Simulation summary

| compound | space group | system | method | band gap of the bands used, in HSE06 with spin-orbit coupling [eV] |
|---|---|---|---|---|
| SrPb4Se5 | No. 87 | temperature: 600, bands: hse06, carriers: electrons, doping: 19 | r²SCAN's bands fitted to HSE06's (with spin-orbit coupling) | 1.02 |
| KNaGa2Sb8 | Pmn21 | temperature: 600, bands: hse06, carriers: electrons, doping: 19 | r²SCAN's bands fitted to HSE06's (with spin-orbit coupling) | 0.69 |
| Cu2TiTe3 | No. 44 | temperature: 600, bands: hse06, carriers: holes, doping: 19 | r²SCAN's bands fitted to HSE06's (with spin-orbit coupling) | 1.01 |
| Mg2CdO3 | P-3m1 | - | r²SCAN's bands fitted to HSE06's (with spin-orbit coupling) | 3.65 |
| CuSbTe2 | Pnma | temperature: 600, bands: hse06, carriers: holes, doping: 19 | r²SCAN's bands fitted to HSE06's (with spin-orbit coupling) | 0.62 |
| La3Cu3Sb4 | No. 220 | temperature: 300, bands: hse06, carriers: electrons, doping: 19 | r²SCAN's bands fitted to HSE06's (with spin-orbit coupling) | 0.40 |
| ordered SnTe0.5Se0.5 | No. 26 | temperature: 900, bands: hse06, carriers: electrons, doping: 19 | r²SCAN's bands fitted to HSE06's (with spin-orbit coupling) | 0.70 |
| In2S3 | R3m | temperature: 300, bands: hse06, carriers: electrons, doping: 19 | r²SCAN's bands fitted to HSE06's (with spin-orbit coupling) | 2.01 |
| Ag3InGa2Se6 | I-4 | - | r²SCAN's bands fitted to HSE06's (with spin-orbit coupling) | 1.21 |
| GeI2 (germanium diiodide) | No. 194 | temperature: 600, bands: hse06, carriers: electrons, doping: 19 | r²SCAN's bands fitted to HSE06's (with spin-orbit coupling) | 1.98 |
| LiTiIrSi | F-43m | temperature: 900, bands: hse06, carriers: holes, doping: 19 | r²SCAN's bands fitted to HSE06's (with spin-orbit coupling) | 1.78 |
| Bi4Te3S3 | R3m | - | r²SCAN's bands fitted to HSE06's (with spin-orbit coupling) | 0.10 |
| YBiTe3 | No. 70 | temperature: 600, bands: hse06, carriers: holes, doping: 19 | r²SCAN's bands fitted to HSE06's (with spin-orbit coupling) | 1.10 |
| ordered Cd0.5Zn0.5Sb | No. 19 | temperature: 600, bands: hse06, carriers: electrons, doping: 19 | r²SCAN's bands fitted to HSE06's (with spin-orbit coupling) | 0.42 |
| Ba2AgBi | Fm-3m | temperature: 300, bands: hse06, carriers: holes, doping: 19 | r²SCAN's bands fitted to HSE06's (with spin-orbit coupling) | 0.23 |
| Se2S | No. 5 | temperature: 600, bands: hse06, carriers: holes, doping: 19 | r²SCAN's bands fitted to HSE06's (with spin-orbit coupling) | 2.03 |
| Cu2SiTe3 | No. 36 | temperature: 600, bands: hse06, carriers: holes, doping: 19 | r²SCAN's bands fitted to HSE06's (with spin-orbit coupling) | 0.64 |
| PtGeTe | No. 198 | temperature: 300, bands: hse06, carriers: holes, doping: 19 | r²SCAN's bands fitted to HSE06's (with spin-orbit coupling) | 0.54 |
| Se5S | No. 5 | temperature: 600, bands: hse06, carriers: holes, doping: 19 | r²SCAN's bands fitted to HSE06's (with spin-orbit coupling) | 1.87 |
| Ba3Al2Sb4 | No. 58 | temperature: 900, bands: hse06, carriers: holes, doping: 19 | r²SCAN's bands fitted to HSE06's (with spin-orbit coupling) | 0.61 |
| Au2SbAsTe2 | No. 14 | temperature: 600, bands: hse06, carriers: electrons, doping: 19 | r²SCAN's bands fitted to HSE06's (with spin-orbit coupling) | 0.53 |
| HgZnSnTe4 | No. 113 | temperature: 600, bands: hse06, carriers: electrons, doping: 19 | r²SCAN's bands fitted to HSE06's (with spin-orbit coupling) | 0.85 |
| CsNbMoTe4 | No. 57 | temperature: 600, bands: hse06, carriers: holes, doping: 19 | r²SCAN's bands fitted to HSE06's (with spin-orbit coupling) | 1.08 |
| MgSb2Te4 | R-3m | temperature: 300, bands: hse06, carriers: electrons, doping: 19 | r²SCAN's bands fitted to HSE06's (with spin-orbit coupling) | 0.65 |